DFT results

## polar orthorhombic ZrO₂ (space group Pca2₁), (001) film, ε_xx = ε_yy = +2%
LDA results
remark: not checked against measurements
mean static dielectric constant at fixed strain: 26.7
clamped out-of-plane dielectric constant of the film (static): 27.0
mean electronic dielectric constant: 5.51
clamped static relative permittivity along a (long axis): 22.7
constant-strain static dielectric constant, b-axis component: 30.3
ε_c at fixed strain (static, polar axis): 27.0

## pair of neutral Tc and La atoms in vacuum, lowest-energy state found, classical scattering from the repulsive branch, as a function of c.m. collision energy
scalar-relativistic ωB97M-V results
remark: not checked against measurements
σ_MT(E = 100 eV): 5.02 Å²
σ_MT(E = 300 eV): 3.42 Å²
σ_MT(E = 1000 eV): 1.96 Å²
σ_MT(E = 3000 eV): 1.07 Å²

## polar orthorhombic Hf₀.₅Zr₀.₅O₂ (space group 29) with a cation-site Ce fraction of 12.5%, coherently strained (111) film, +2% biaxial, disorder represented by one Hf₁₄Zr₁₄Ce₄O₆₄ quasirandom cell, single ferroelectric domain, 1-axis long, 3-axis parallel to the fluorite-referenced polarization
r2SCAN results
remark: not checked against measurements
stiffness coefficient C44: 77 GPa
stiffness coefficient C55: 53 GPa
stiffness coefficient C66: 92 GPa

## Me3Al on the unpassivated InAs(110) surface, undissociated, 0.64 molecules/nm²
r²SCAN+rVV10 results
total Bader charge summed over the adsorbate atoms, net of nuclear charge: 0.05 e
vacuum level shift upon adsorption: 0.05 eV